DFT results

When AlHf3N (Cmcm) is calculated with r2SCAN, the spin polarisation of the current, negative for the minority spin is 0.00 %, the lowest plasma frequency of any direction is 1.84 eV, the highest plasma frequency of any direction is 5.62 eV, the resistivity times mean free path is 15.6 10⁻¹⁶ Ω m², the resistivity times mean free path, along the best axis is 8.2 10⁻¹⁶ Ω m² and the resistivity times mean free path, along the worst axis is 57.6 10⁻¹⁶ Ω m².
When Si3Y2 (Imm2) is calculated with r2SCAN, the spin polarisation of the current, negative for the minority spin is 0.00 %, the lowest plasma frequency of any direction is 1.88 eV, the highest plasma frequency of any direction is 2.91 eV, the resistivity times mean free path is 38.1 10⁻¹⁶ Ω m², the resistivity times mean free path, along the best axis is 28.3 10⁻¹⁶ Ω m² and the resistivity times mean free path, along the worst axis is 64.3 10⁻¹⁶ Ω m².
We ran PBEsol on GaPdY (Pnma) and found that its spin polarisation of the current, negative for the minority spin is 0.00 %.
When Sn4Se4Br (I4/m) is calculated with r²SCAN+rVV10, the spin polarisation of the current, negative for the minority spin is 0.00 %, the root-mean-square Fermi velocity is 5.96 10⁵ m/s, the lowest plasma frequency of any direction is 1.67 eV, the resistivity times mean free path is 33.5 10⁻¹⁶ Ω m², the resistivity times mean free path, along the best axis is 14.5 10⁻¹⁶ Ω m² and the resistivity times mean free path, along the worst axis is 97.9 10⁻¹⁶ Ω m².
We ran r²SCAN+rVV10 on BaBi3K2O9 (P-3m1) and found that its spin polarisation of the current, negative for the minority spin is 0.00 %, its root-mean-square Fermi velocity is 11.46 10⁵ m/s, its lowest plasma frequency of any direction is 3.08 eV, its resistivity times mean free path is 48.8 10⁻¹⁶ Ω m², its resistivity times mean free path, along the best axis is 44.8 10⁻¹⁶ Ω m² and its resistivity times mean free path, along the worst axis is 59.3 10⁻¹⁶ Ω m².
When Ba2NbS4 (I4/mmm) is calculated with r2SCAN, the spin polarisation of the current, negative for the minority spin is 0.00 %, the lowest plasma frequency of any direction is 0.14 eV, the highest plasma frequency of any direction is 2.99 eV, the resistivity times mean free path is 41.9 10⁻¹⁶ Ω m², the resistivity times mean free path, along the best axis is 28.0 10⁻¹⁶ Ω m² and the root-mean-square Fermi velocity is 4.66 10⁵ m/s.
When NTi2Zn MAX phase is calculated with r2SCAN, the spin polarisation of the current, negative for the minority spin is 0.00 %, the lowest plasma frequency of any direction is 2.65 eV, the highest plasma frequency of any direction is 4.02 eV, the resistivity times mean free path is 15.0 10⁻¹⁶ Ω m², the resistivity times mean free path, along the best axis is 12.2 10⁻¹⁶ Ω m² and the resistivity times mean free path, along the worst axis is 27.3 10⁻¹⁶ Ω m².
We ran r2SCAN on rock salt hafnium mononitride and found that its spin polarisation of the current, negative for the minority spin is 0.00 %, its lowest plasma frequency of any direction is 9.35 eV, its highest plasma frequency of any direction is 9.35 eV, its resistivity times mean free path is 6.6 10⁻¹⁶ Ω m², its resistivity times mean free path, along the best axis is 6.6 10⁻¹⁶ Ω m² and its resistivity times mean free path, along the worst axis is 6.6 10⁻¹⁶ Ω m².
When GeRh3Ta2 (P63/mmc) is calculated with r2SCAN, the spin polarisation of the current, negative for the minority spin is 0.00 %, the lowest plasma frequency of any direction is 3.26 eV, the highest plasma frequency of any direction is 3.70 eV, the resistivity times mean free path is 15.1 10⁻¹⁶ Ω m², the resistivity times mean free path, along the best axis is 12.5 10⁻¹⁶ Ω m² and the resistivity times mean free path, along the worst axis is 16.8 10⁻¹⁶ Ω m².
We ran r2SCAN on C14 Laves phase Cu3Mg2Si and found that its spin polarisation of the current, negative for the minority spin is 0.00 %, its lowest plasma frequency of any direction is 4.58 eV, its highest plasma frequency of any direction is 6.57 eV, its resistivity times mean free path is 15.0 10⁻¹⁶ Ω m², its resistivity times mean free path, along the best axis is 9.7 10⁻¹⁶ Ω m² and its resistivity times mean free path, along the worst axis is 20.6 10⁻¹⁶ Ω m².
We ran r²SCAN+rVV10 on C15 Bi2Rb and found that its spin polarisation of the current, negative for the minority spin is 0.00 %, its root-mean-square Fermi velocity is 12.06 10⁵ m/s, its lowest plasma frequency of any direction is 6.54 eV, its resistivity times mean free path is 14.4 10⁻¹⁶ Ω m², its resistivity times mean free path, along the best axis is 14.4 10⁻¹⁶ Ω m² and its resistivity times mean free path, along the worst axis is 14.4 10⁻¹⁶ Ω m².
We ran r2SCAN on dinickel germanide (P63/mmc) and found that its spin polarisation of the current, negative for the minority spin is 0.00 %, its lowest plasma frequency of any direction is 4.17 eV, its highest plasma frequency of any direction is 5.72 eV, its resistivity times mean free path is 8.5 10⁻¹⁶ Ω m², its resistivity times mean free path, along the best axis is 7.5 10⁻¹⁶ Ω m² and its resistivity times mean free path, along the worst axis is 11.9 10⁻¹⁶ Ω m².